rhombohedral MgCdTeSe in R3m, No. 160 was studied in phonons at Γ and the response to a field (r2SCAN+rVV10), where its static relative permittivity supplied to AMSET equals 8.5 and its effective polar-optical-phonon (POP) energy equals 28 meV.

Mg3CdO4 in Pmn21 (temperature: 300, mass of: Cd, mass: 200.6) was studied in Boltzmann equation in r2SCAN, with Cd's mass set to 200.6, where its average lattice thermal conductivity at 300 K (BTE, r2SCAN) with the atomic mass of one element changed equals 19.87 W/m·K, its lattice thermal conductivity along the most conductive direction at 300 K (BTE, r2SCAN, atomic mass of one element changed) equals 23.85 W/m·K, its r2SCAN BTE phonon thermal conductivity κph in the direction of poorest heat conduction at 300 K, with one element assigned a different mass equals 16.32 W/m·K, its κL,max/κL,min at 300 K (r²SCAN, BTE, mass of one element modified) equals 1.46, its mean phonon thermal conductivity of the isotopically pure crystal at 300 K from the Boltzmann transport equation in r2SCAN, with the mass of one element altered equals 21.11 W/m·K and its mean phonon Γ/ω at 300 K (r2SCAN BTE, atomic mass of one species altered) equals 0.76 %.

Within r2SCAN, a (114)-oriented surface of tetragonal Mg2HgZnSe4 in I-42m, No. 121 is found to have an E_surf of 0.52 J m⁻².

Within r2SCANh, triclinic Li4TeO5 in P-1, No. 2 is found to have a calculated band gap of 4.84 eV.